When a Zn atom (bonded to 4 O; 3.49 Å from the defect) at an O vacancy holding one H (charge -1; as H on metal; the missing O was bonded to 1 Ga and 2 Zn; nearest metals Zn at 1.3 Å, Zn at 1.6 Å, Ga at 1.7 Å, In at 3.1 Å and Zn at 3.5 Å) in amorphous InGaZnO4 of low density (5.24 g/cm³) is calculated with HSE06 on r2SCAN geometries (remark: such values missed their lab check; a learned potential made the glass; metals trap two of the electrons, and in HSE06 such forms are almost never as stable as charge +1), the C_Q (e²qQ/h) of ⁶⁷Zn is -17.4 MHz.